First-principles data

## SiCl4 on the bare silver (111) surface, associative (non-dissociative) adsorption at 0.87 nm⁻²
r2SCAN+rVV10 results
remark: at best metastable, as a reacted form is lower in r2SCAN+rVV10
net Bader charge on the adsorbate: -0.03 e
work function change on adsorption: -0.37 eV

## CCHCHC(C)CHC(ads) on Rh(111)
rev-vdW-DF2 results
net Bader charge on the adsorbate: -0.86 e
work function change on adsorption (one adsorbate per 1.01 nm²): -0.79 eV
highest harmonic wavenumber of the adsorbate: 3075 cm-1

## surface-bound Ta(CH3)Cl2 on aluminum-terminated Al3Ta(110)
rev-vdW-DF2 results
net Bader charge on the adsorbate: -1.38 e
work function change on adsorption (one adsorbate per 1.4 nm²): 0.09 eV
highest harmonic wavenumber of the adsorbate: 2987 cm-1

## amorphous Al2O3 with 7.2 F per nm², with adsorbed BCl3, associative (non-dissociative) adsorption at 0.90 nm⁻²
r2SCAN+rVV10 results
remark: partly dissociated, with a bond stretched by over 18%; one small patch, and a learned potential made the glass; the surface is metastable, as it has a lower form; at best metastable, as a reacted form is lower in r2SCAN+rVV10; a bond of the surface opens
net Bader charge on the adsorbate: 0.00 e
vacuum level shift on adsorption: 0.16 eV

## SiMe3F adsorbed on a free monolayer of MoS2, associative (non-dissociative) adsorption at 0.72 nm⁻²
r2SCAN+rVV10 results
net Bader charge on the adsorbate: -0.01 e
vacuum level shift on adsorption: -0.35 eV

## SiMe2(NMe2)2 adsorbed on amorphous SiO2 with 4.1 F per nm², associative (non-dissociative) adsorption at 0.69 nm⁻²
r2SCAN+rVV10 results
remark: one small patch, and a learned potential made the glass; the surface is metastable, as it has a lower form
net Bader charge on the adsorbate: 0.04 e
vacuum level shift on adsorption: -0.16 eV

## CHCHCHC adsorbate on the Si termination of hexagonal MoSi2(10-11)
rev-vdW-DF2 results
net Bader charge on the adsorbate: -2.86 e
work function change on adsorption (one adsorbate per 1.07 nm²): -0.61 eV
highest harmonic wavenumber of the adsorbate: 3059 cm-1

## Ru(PF2)2(PF3)2(ads) on Ru(0001)
rev-vdW-DF2 results
net Bader charge on the adsorbate: -0.44 e
work function change on adsorption (one adsorbate per 1.59 nm²): 0.41 eV
highest harmonic wavenumber of the adsorbate: 866 cm-1

## AlCl3 on p(2×2)-O/Ir(111), 0.25 ML O in fcc hollows, associative (non-dissociative) adsorption at 0.98 nm⁻²
r2SCAN+rVV10 results
net Bader charge on the adsorbate: 0.23 e
work function change on adsorption: 0.59 eV

## HNMe2 adsorbed on Si(110), with one H on each top Si atom, associative (non-dissociative) adsorption at 0.80 nm⁻²
r2SCAN+rVV10 results
net Bader charge on the adsorbate: 0.02 e
vacuum level shift on adsorption: -0.42 eV

## NH2 on the clean bixbyite Y2O3(111) surface, associative (non-dissociative) adsorption at 0.52 nm⁻²
r2SCAN+rVV10 results
net Bader charge on the adsorbate: -0.74 e
vacuum level shift on adsorption: -0.03 eV
magnitude of the adsorbate's Hirshfeld spin moment: 0.03 μB

## atomic Rh adsorbed on Si-terminated MnP-type RhSi(011) (axes b < a < c)
rev-vdW-DF2 results
net Bader charge on the adsorbate: -0.63 e
work function change on adsorption (one adsorbate per 1.58 nm²): -0.10 eV
highest harmonic wavenumber of the adsorbate: 190 cm-1

## cyclo[CCHCHCHCH] adsorbed on Si-terminated CoSi2(111) precovered with 2.0 Co(Cp) per nm², periodic surface cell of 1.49 square nanometres
rev-vdW-DF2 results
net Bader charge on the adsorbate: -1.14 e
work function change on adsorption: 0.12 eV
highest harmonic wavenumber of the adsorbate: 3119 cm-1

## cyclo[CH(SiCl)CHCHCHCH] adsorbed on Ni/Si-terminated NiSi(010) (axes b < a < c)
rev-vdW-DF2 results
net Bader charge on the adsorbate: -1.16 e
work function change on adsorption (one adsorbate per 1.16 nm²): -0.34 eV
highest harmonic wavenumber of the adsorbate: 3095 cm-1

## hydroxylated monoclinic HfO2(-111) (2.3 terminal OH and 2.3 bridging OH per nm²) with adsorbed SiH3(NiPr2), associative (non-dissociative) adsorption at 0.76 nm⁻²
r2SCAN+rVV10 results
net Bader charge on the adsorbate: 0.23 e
vacuum level shift on adsorption: -0.29 eV

## benzene adsorbed on bare RuO2(110), associative (non-dissociative) adsorption at 0.85 nm⁻²
r2SCAN+rVV10 results
remark: the slab's magnetism is unchecked; the slab's magnetism is probably much exaggerated
net Bader charge on the adsorbate: 1.02 e
work function change on adsorption: -1.01 eV
magnitude of the adsorbate's Hirshfeld spin moment: 0.04 μB

## WBr2(ads) on W(110)
rev-vdW-DF2 results
net Bader charge on the adsorbate: -0.56 e
work function change on adsorption (one adsorbate per 1.14 nm²): -0.31 eV
highest harmonic wavenumber of the adsorbate: 227 cm-1

## InMe3 adsorbed on Si0.5Ge0.5(100)-(2×1), with one H on each dimer atom, associative (non-dissociative) adsorption at 0.82 nm⁻²
r2SCAN+rVV10 results
remark: one random arrangement of the alloy; at best metastable, as a reacted form is lower in r2SCAN+rVV10
net Bader charge on the adsorbate: -0.05 e
vacuum level shift on adsorption: 0.15 eV

## Zn(C2H5)2 on Zn-precovered Mo(110) (14.3 Zn/nm²), periodic surface cell of 1.12 square nanometres
rev-vdW-DF2 results
net Bader charge on the adsorbate: -0.18 e
work function change on adsorption: -0.25 eV
highest harmonic wavenumber of the adsorbate: 2981 cm-1

## Mo(HCl)(NH)Cl on β-Mo2N(001) with both Mo and N atoms in the terminating layer
rev-vdW-DF2 results
remark: some starts fell apart, so it may be short-lived
net Bader charge on the adsorbate: -0.60 e
work function change on adsorption (one adsorbate per 1.08 nm²): -0.69 eV
highest harmonic wavenumber of the adsorbate: 3410 cm-1

## atomic H adsorbed on bare C54-TiSi2(001), coverage 0.64 per nm²
r2SCAN+rVV10 results
remark: the thin slab distorts; the surface is metastable, as it has a lower form
net Bader charge on the adsorbate: -0.69 e
work function change on adsorption: 0.03 eV
magnitude of the adsorbate's Hirshfeld spin moment: 0.00 μB

## Ru(EtCp)2 adsorbed on bare monoclinic ZrO2(-111), coverage 0.75 per nm², intact
r2SCAN+rVV10 results
net Bader charge on the adsorbate: 0.04 e
vacuum level shift on adsorption: -0.76 eV

## Ni(CH3CH(CH3)NCHCHNC(CH3)CH3)* on Ni(111)
rev-vdW-DF2 results
net Bader charge on the adsorbate: 0.00 e
work function change on adsorption (one adsorbate per 1.32 nm²): -1.42 eV
highest harmonic wavenumber of the adsorbate: 3051 cm-1

## SiCl(CH3)2(ads) on Cu(111)
rev-vdW-DF2 results
net Bader charge on the adsorbate: -0.05 e
work function change on adsorption (one adsorbate per 0.9 nm²): -0.41 eV
highest harmonic wavenumber of the adsorbate: 3023 cm-1

## Si2Cl6 adsorbed on amorphous Si3N4 (NH2: 4.3 nm⁻², NH: 4.3 nm⁻²), associative (non-dissociative) adsorption at 0.86 nm⁻²
r2SCAN+rVV10 results
remark: one small patch, and a learned potential made the glass; the surface is metastable, as it has a lower form
net Bader charge on the adsorbate: -0.07 e
vacuum level shift on adsorption: 1.59 eV

## Al(acac)(CH3)* on Al/Ir-terminated IrAl(110), acac: acetylacetonate
rev-vdW-DF2 results
net Bader charge on the adsorbate: -0.47 e
work function change on adsorption (one adsorbate per 1.02 nm²): -0.71 eV
highest harmonic wavenumber of the adsorbate: 3028 cm-1

## WF6 adsorbed on bare θ-TaN(0001), ending in Ta, coverage 1.12 per nm², intact
r2SCAN+rVV10 results
remark: the surface is metastable, as it has a lower form; at best metastable, as a reacted form is lower in r2SCAN+rVV10
net Bader charge on the adsorbate: -1.53 e
work function change on adsorption: 0.62 eV

## C2H4(ads) on θ-CuAl2(001) (Al-term., 10.9 O/nm² preadsorbed), periodic surface cell of 1.46 square nanometres
rev-vdW-DF2 results
remark: the surface itself rearranges; the layer rearranges into a higher form than its reference, and a lower one may exist; the layer has a lower arrangement that the search missed; may include a further rebuilding of the surface
net Bader charge on the adsorbate: -1.50 e
work function change on adsorption: -0.33 eV
highest harmonic wavenumber of the adsorbate: 2938 cm-1

## Si-terminated PtSi(011) slab (axes b < a < c) carrying adsorbed CHCHCH
rev-vdW-DF2 results
net Bader charge on the adsorbate: -1.38 e
work function change on adsorption (one adsorbate per 1.58 nm²): -0.29 eV
highest harmonic wavenumber of the adsorbate: 3080 cm-1

## surface-bound CCCCC on aluminum-terminated Al3Ti(110)
rev-vdW-DF2 results
net Bader charge on the adsorbate: -5.61 e
work function change on adsorption (one adsorbate per 1.4 nm²): 0.05 eV
highest harmonic wavenumber of the adsorbate: 1275 cm-1

## C2H5 adsorbed on Al-terminated γ-TiAl(110)
rev-vdW-DF2 results
net Bader charge on the adsorbate: -0.72 e
work function change on adsorption (one adsorbate per 1.37 nm²): 0.09 eV
highest harmonic wavenumber of the adsorbate: 2964 cm-1

## NH2 on the bare platinum (111) surface, associative (non-dissociative) adsorption at 0.94 nm⁻²
r2SCAN+rVV10 results
remark: the program warned about an electronic state
net Bader charge on the adsorbate: -0.14 e
work function change on adsorption: -0.61 eV
magnitude of the adsorbate's Hirshfeld spin moment: 0.00 μB